Simulation summary

| compound | symmetry | system | method | remark | result |
|---|---|---|---|---|---|
| CoSi2(111) (bare, Si-Co-Si termination) | - | O atom (bonded to C; one of 3 alike) of intact adsorbed Co(CO)3(NO), areal coverage of 0.91 per square nanometer | r2SCAN on r2SCAN+rVV10 geometries | at best metastable, as a reacted form is lower | Bader atomic charge q(O) in the electronic ground state -1.14 e; Bader charge of O with the core hole (hole charge included) -0.72 e; extra electrons in the adsorbate's Bader volumes with the core hole relative to the ground state (overestimate of charge transfer) 0.75; highest minus lowest initial-state O 1s core-level shift (CLS) among like atoms 0.07 eV |
| HZO | Pc | pair made of an O monovacancy and an Al-for-Hf substitution, polar o-phase, (001) planes stacked Hf/Zr/Hf/Zr, q = -1, O site with 2 × d(Hf–O) of 2.13–2.25 Å and 2 × d(Zr–O) of 2.13–2.26 Å | r2SCAN | the vacancy's electrons may be shared out unevenly | average Bader charge of 2 O atoms 1.7 Å from the defect center -1.44 e; Q_O (Bader, single atom at r = 1.9 Å from the defect centre) -1.44 e; Q_Zr (Bader, single atom at r = 2.7 Å from the defect centre) 2.39 e; Q_Hf (Bader, single atom at r = 2.7 Å from the defect centre) 2.15 e; average Bader charge of 2 O atoms 2.8 Å from the defect center -1.38 e; Q_O (Bader, single atom at r = 2.9 Å from the defect centre) -1.33 e |